Computed values

formula	case	functional	minimum Br–Hf–Cp angle [deg]	largest Br–Hf–cyclopentadienyl angle [deg]
gaseous HfCpBr3⁻	doublet, anion of: tribromo(cyclopentadienyl)hafnium	ωB97X-D3(BJ)	112	124